First-principles data

Formula	Space group	Theory	Remark	Alloy formation enthalpy from the I$\bar{4}$ parent compounds Cu$_2$ZnSnSe$_4$ and Cu$_2$ZnGeSe$_4$ [meV/atom]
Cu$_4$Zn$_2$SnGeSe$_8$	C2, monoclinic	HSEsol	doubtful: it includes the strain energy of another functional's geometry	3.897